Computed values

* silicon ditelluride (SiTe2) (P-3m1), nanosheet, 1L nanosheet: DFT (LDA) cleavage energy 0.20 J m-2
* lead(II) bromide (PbBr2) (Pnma), nanosheet, 1L nanosheet: rev-vdW-DF2 cleavage energy 0.16 J m-2
* Cd2AsPSe6 (R3), nanosheet, 4 layers thick: MACE-MPA-0+D3(BJ) (machine-learned potential) cleavage energy 0.35 J m-2
* WMoSe3Te (Pmn21), sheet, 1 layer: PET-OMAD-S+D3(BJ) (machine-learned potential) cleavage energy 0.91 J m-2